Calculated properties

Q: What does r2SCAN with HSE06 band edges give for carbon substituting for nitrogen (C_N) in c-BN (optimal growth conditions for doping, C at 0 eV and N at -2.47 eV on a chemical-potential scale where the pure elements are 0) (remark: the defect may not keep this charge in a larger cell; not checked against measurements)?
A: The formation energy at the VBM for charge state +1 is 2.67 eV.

Q: What does r2SCAN+rVV10 give for the reaction SiH3CH3(g) → SiH2CH3* + H* (dissociative adsorption; SiH2CH3 goes to the Ge atom and H to the Si atom) at the two atoms of one dimer (bare Si and bare Ge) on Si0.75Ge0.25 (001) 2x1, clean, fully strained to Si, in-plane strain −1.0% (2.36 nm² surface cell) (remark: not checked against measurements; one random arrangement of the alloy)?
A: The adsorption energy before reaction, E(adsorbed) − E(separated) is -0.66 eV and the E_rxn (product vs. separated reactants) is -1.99 eV.

Task: estimate the r²SCAN result for As substituting for In at the (111) coherent twin boundary in InAs in F-43m (rotation twin, q = 0).
Answer: Q_Bader(As), site nearest the fault plane 0.26 e, distance between arsenic and its closest atom, for As on the site nearest the fault plane 2.63 Å, Bader charge on As in the bulk-like region far from the fault 0.26 e, nearest-neighbor distance of As far from the fault 2.632 Å and relaxation volume Ω_rel in the bulk-like region distant from the fault 1.5 Å3

Task: estimate the r2SCAN+rVV10 result for the etch step (*O)2SiCl2 + HCl(g) → (*O)SiCl3 + *OH (HCl breaking the Si-O back bond; once the site has reacted with 1 HCl) on amorphous SiO2 with 4.1 OH per nm² (at the Si that starts bonded to O at 1.60, O at 1.61, Cl at 2.03 and Cl at 2.04 Å, whose 1.61 Å bond breaks, 1.45 nm² cell) (remark: not checked against measurements; one patch of a glass that a learned potential made; one site of one small amorphous model; the surface is metastable, as it has a lower form).
Answer: E_ads = E(surface + reactant) − E(surface) − E(reactant) -0.40 eV and energy of reaction (infinitely separated reactants to product) -0.14 eV

Q: What does DD-PBE0 on HSE06 geometries give for a carbon–hydrogen defect pair (C_Si–H_i) in β-Si3N4 (charge 0, spin 1/2, about Cs symmetry, nucleus: N with 1 C at 1.44 Å and 2 Si at 1.77 Å, 1.44 Å from the atom with the most spin) (remark: this charge is never the stable one; the sign means little, as η is near 1)?
A: The CQ(¹⁴N) is 2.99 MHz.

Task: estimate the rev-vdW-DF2 result for an atomic Br adlayer on the Si/Ti-terminated C54-TiSi2(131) surface (a < b < c) (surface cell area 1.11 nm²).
Answer: Φ(θ = 4.5 nm⁻²) 5.46 eV, average net Bader charge on each adsorbate at 4.5 nm^-2 -0.49 e, Φ(θ = 5.4 nm⁻²) 5.40 eV, average net Bader charge on each adsorbate at 5.4 nm^-2 -0.49 e, Φ(θ = 7.2 nm⁻²) 5.39 eV and average net Bader charge on each adsorbate at 7.2 nm^-2 -0.51 e

Q: What does rev-vdW-DF2//r2SCAN+rVV10 give for the reaction SiH3Cl(g) → SiH2Cl* + H* (dissociative adsorption) at two neighbouring rebonded atoms at a step's foot (bare Si and bare Si) on clean Si(001)-2×1 with rebonded SB steps (4.73 nm² cell) (remark: not checked against measurements; a structure isn't fully relaxed; its electronic state is in doubt; the steps were kept buckled, though a level form with spins is lower in some methods)?
A: The E_rxn (product vs. separated reactants) is -2.20 eV.

Q: What does HSE06 give for Al substituting for Ga, with H added, near the a-Al2O3/a-InGa3Zn2O8 interface (2.1 Å from interface 1 on the amorphous InGa3Zn2O8 side) (remark: one site in one model; not checked against measurements)?
A: The reaction energy for defect passivation using H2 molecules as source or sink of atoms, Fermi level at the middle of the amorphous InGa3Zn2O8 band gap (exothermic negative) is -1.87 eV.

Task: estimate the rev-vdW-DF2 result for SiHCl on Si-terminated tetragonal MoSi2(112).
Answer: net Bader charge of the adsorbate 0.01 e, adsorbate-induced work function change, one adsorbate per 1.24 nm² 0.24 eV and largest harmonic frequency of the adsorbed species 2120 cm-1

Task: estimate the HSE06 result for a vacancy of Si in HfSiO4 in I41/amd (net spin 1 μB at charge -1 and 2 μB at charge -2, in a metastable form at charge -1) (remark: may be a broken-symmetry spin state; one charge is never the lowest (negative U); the spin is unsure; such energies were too low in their lab check).
Answer: Eem for electron capture at q = -1 (vertical, if radiative) 3.66 eV, vertical photoionisation energy for electron release from charge state -2 6.27 eV, vertical emission energy for radiative hole capture at charge state -2 0.97 eV and Franck-Condon photoionization energy for hole release from charge -1 3.58 eV

Task: estimate the r2SCAN+rVV10 result for (Al, Nb) co-doped SrTiO3 perovskite (1 Al and 1 Nb on Ti sites per 8 f.u.) (cell relaxed to zero stress, most favorable configuration found, in space group Pm) (remark: not checked against measurements).
Answer: mean Sr–X distance (X = bonded atom) 2.726 Å, length of the shortest bond to any strontium atom 2.619 Å, effective coordination number (ECoN) of Sr 11.3, largest Sr displacement magnitude u_max from ideal positions 0.09 Å, mean Ti–X distance (X = bonded atom) 1.950 Å and length of the shortest bond to any titanium atom 1.883 Å

Task: estimate the HSE06 on r2SCAN geometries result for a Zn atom (bonded to 4 O; 3.79 Å from the defect) at an O vacancy (charge +2; the missing O was bonded to 2 Ga and 2 Zn; nearest metals Ga at 1.8 Å, Ga at 2.4 Å, Zn at 2.5 Å, Zn at 2.8 Å and Zn at 2.8 Å) in amorphous Ga-Zn mixed oxide with a molar Ga-to-Zn ratio of 1:1 (remark: such values missed their lab check; a learned potential made the glass; includes a lasting rearrangement of the glass).
Answer: ⁶⁷Zn quadrupole coupling constant (C_Q) -21.0 MHz